gaseous WCl5(thf)⁻, triplet, anion of: pentachloro(tetrahydrofuran)tungsten; ωB97X-D3(BJ); shortest W–Cl bond length (central atom to ligand): 2.292 angstrom; maximum W–Cl distance (central atom to ligand): 2.399 angstrom; internuclear separation R(W–O): 2.169 angstrom; Cl-W-Cl bond angle (min.): 89 deg; max. bond angle Cl-W-Cl: 174 deg; smallest angle between W–Cl and W–O bonds at the same W atom: 83 deg
ordered Mg0.5Zn0.5O in Pmc21, Pb on the Mg site, ordered structure, atoms exchanged with the bulk elements; rev-vdW-DF2 with HSE06 band edges (remark: not checked against measurements); defect formation energy E^f for a mid-gap Fermi level: 4.46 eV; most stable charge state with the Fermi level at midgap: 1 e
Ge dangling bond backed by two Si and one Ge near the interface of SiO2 on relaxed Si0.5Ge0.5(001), 0.9 Å into the Si0.5Ge0.5 from interface 1, total charge 0, reaction: Ge• + H2S → Ge-SH + H; r2SCAN (remark: one path at one site in one model; the released atom ends up bonded, not free; the top is that of the reactants' approach, before the bond breaks; not checked against measurements); Ea,fwd: 0.66 eV; backward barrier: 0.37 eV
surface reaction N2H4* → NH2NH* + H* on the (211) face of iridium at an initial methylcyclopentadienyl (MeCp) coverage of 1.6 nm⁻², in-plane cell area 1.82 nm²; rev-vdW-DF2 (remark: this method missed its lab check on clean surfaces' barriers; any barrier to entering the layer is left out); transition-state level on the energy profile, with the gas-phase reactant as zero: -1.09 eV
luzonite Ga0.75Al0.25As in P-43m, Co on the Ga site, alloy with an ordered atomic arrangement; HSE06 (remark: a further charge may be stable; this method missed its lab check); q_max (stable charge states): 0.00 e; lowest stable charge state: -1 e
oxygen vacancy in 1:1:1 amorphous In-Sn-Zn oxide (In:Sn:Zn cation ratio); HISS (remark: a learned potential made the glass; not checked against measurements; only 9 of 24 sites gave a value; in r2SCAN it would probably ionise first at most sites; a larger cell would probably lower r2SCAN's barrier at most sites); std. dev. over sites of the lowest single-hop barrier for the vacancy to move, charge 0: 0.78 eV
the reaction HCHO* → CH2* + O* on Rh(111) precovered with 1.9 (EtCp) per nm², 1.57 nm² cell; harmonic transition-state theory on rev-vdW-DF2 (remark: this method missed its lab check on clean surfaces' barriers; any barrier to entering the layer is left out); log10(reaction probability per collision from the gas) at 300 °C, site blocking by the layer ignored: -4.2
P42/nmc tetragonal HfO2 containing 3.12% strontium and 6.25% tantalum on the metal sites, fully relaxed Hf29Ta2SrO64 supercell, one special quasi-random structure; r2SCAN+rVV10 (remark: this method missed its lab check; the tetragonal cell is distorted, and is tetragonal only on average); energy referenced to the polar Pca21 structure: 48.2 meV per formula unit